{"formula": "GdNiAs", "sg": "P63/mmc", "xc": "r2SCAN", "largest atomic moment [μB]": 7.10, "magnetisation [T]": 1.51, "size of the spin polarisation at Fermi level [%]": 37, "lead of parallel spins over the best other order [meV per magnetic atom]": 18}
{"formula": "TlCuMnO2", "sg": "Ima2", "xc": "a study of an altermagnet's splitting in HSE06 (with r2SCAN's k-mesh correction)", "remark": "from a coarse k-mesh", "mean altermagnetic splitting in HSE06 [eV]": 0.055}
{"formula": "NaCuMnS2", "sg": "P2/m", "xc": "PBE", "largest atomic moment [μB]": 3.64, "magnetisation [T]": 0.00, "lead of parallel spins over the best other order [meV per magnetic atom]": -335}
{"formula": "SrSiB2O6", "sg": "C2/c", "xc": "PBE", "formation energy [eV/atom]": -2.4}
{"formula": "sylvanite (AgAuTe4)", "xc": "r2SCAN", "density [g/cm³]": 7.66, "energy above competing phases [meV/atom]": -26, "cohesive energy [eV/atom]": 2.65, "experimental value": "density 8.16 g/cm³ (sylvanite)"}
{"formula": "Co2V3O10", "sg": "C2", "xc": "r2SCAN", "formation energy [eV/atom]": -2.1}
{"formula": "NaSi2O4(OH)", "sg": "Cc", "xc": "r2SCAN", "volume [Å³/atom]": 13}
{"formula": "LuCo4P3", "sg": "P4/mmm", "xc": "PBE", "volume [Å³/atom]": 13}
{"formula": "Ta4CoRu2Os", "sg": "I4/mmm", "xc": "r2SCAN", "bulk modulus [GPa]": 261}
{"formula": "NaClF2", "sg": "P3121", "xc": "r2SCAN", "volume [Å³/atom]": 16}
{"formula": "LaTaO4", "sg": "P21/m", "xc": "HSE06", "calculated least direct gap [eV]": 4.02, "density [g/cm³]": 7.56, "energy above competing phases [meV/atom]": 134}
{"formula": "TlCaI3", "sg": "Cmcm", "xc": "HSEsol", "volume [Å³/atom]": 38}
{"formula": "AgCoCrF6", "sg": "Pc", "xc": "r2SCAN+U", "formation energy [eV/atom]": -2.4}
{"formula": "ordered Mg0.5Cd0.5", "sg": "R-3m", "xc": "r2SCAN", "net magnetic moment [μB/atom]": 0.0}
{"formula": "monoclinic dipotassium hexabromorhenate", "sg": "P21/c", "xc": "r2SCAN+rVV10", "net magnetic moment [μB/atom]": 0.0}
{"formula": "ZrZnAl2", "sg": "P42/mmc", "xc": "r2SCAN", "density [g/cm³]": 5.23, "energy above competing phases [meV/atom]": -15, "cohesive energy [eV/atom]": 4.10, "states at Fermi level [per eV per atom]": 0.24}